DFT results

anatase TiO2(001) surface hydroxylated with 4.7 singly coordinated (terminal) OH per nm², reaction O-H* + HfCl4 → O-HfCl3* + HCl (first ligand exchange), lateral cell area of 1.28 nm² / transition-state theory on r2SCAN+rVV10 (remark: this method missed its lab check on barriers; a lower path may exist) / base-10 logarithm of the rate constant (s⁻¹) at 100 °C, with the adsorbed state as the initial state 3.4 / base-10 logarithm of the rate constant (s⁻¹) at 200 °C, with the adsorbed state as the initial state 5.4 / base-10 logarithm of the rate constant (s⁻¹) at 300 °C, with the adsorbed state as the initial state 6.7 / base-10 logarithm of the rate constant (s⁻¹) at 400 °C, with the adsorbed state as the initial state 7.6
2H-MoSe2:Nb (P63/mmc, 12.5% Mo-site substitution, [Nb] = 2.0×10²¹ cm⁻³), bulk layered host at its undoped r2SCAN+rVV10 lattice constants, regularly spaced neutral dopants, without spin-orbit effects / r2SCAN on r2SCAN+rVV10 geometries (remark: not checked against measurements) / band velocity at E_F normalised to the undoped value after correction for band folding by the dopant array 1.05 / unfolded spectral weight at the Fermi level 90 % / Nb-projected weight of the band at E_F 7.2 % / projected weight of the undoped band on the atom to be replaced, at the Fermi surface 9.3 %
the reaction Al(C2H5)2I* → Al(C2H5)2* + I* on Al-terminated Al3Ta(110) / RPBE//rev-vdW-DF2 (remark: this method puts whole depositions too far uphill) / reaction energy E_rxn, non-interacting separate adsorbates 0.09 eV
amorphous HfO2 with 6.7×10¹⁴ OH/cm², reaction [C6H6N]* + MoCl5 → Cl* + [C6H6N]MoCl4 at a full inhibitor layer of aniline (bound by aniline + OH* → C6H6N* + H2O; 4.2 per nm²), slab cell with a surface area of 1.19 nm² / optB88-vdW//r2SCAN+rVV10 (remark: not checked against measurements; from a constrained structure, not a true saddle; one patch of a glass that a learned potential made) / apparent barrier (transition state vs. separated reactants) 0.20 eV